Calculated properties

compound & system & functional & remark & Bader charge on Zr in the ground state [e] & Bader charge on core-ionised Zr, counting the hole's positive charge [e] & screening electrons gained by the adsorbate with the core hole (Bader count, which overstates charge transfer) \\
\hline
($\bar{1}$11)-oriented monoclinic ZrO$_2$ after surface hydroxylation (4.5 × 10¹⁴ OH/cm² in bridging sites) & Zr atom (in C2H6NZr; bonded to N, and to 4 O of the surface) of the adsorbed product of the step O-H* + (O)2Zr(NMe2)2* → (O)3Zr(NMe2)* + HNMe2 (earlier: Zr(NMe2)4 binds at O-H and loses NMe2 as HNMe2, then the grafted group loses NMe2 as HNMe2 to another O-H), surface coverage 0.75 nm⁻² & r²SCAN on r²SCAN+rVV10 geometries & the product may have lower forms & 2.46 & 2.47 & 0.65 \\